* Ti₂PtAl₃ (No. 65), (100) face, film 9.5 angstroms in thickness: r²SCAN+SOC DOS within ~0.2 eV of EF 0.602 states/eV per atom
* Y4TaN5 (I4), (110) surface, 5.3 Å film: HSE06 DOS within ~0.2 eV of EF 0.410 states/eV per atom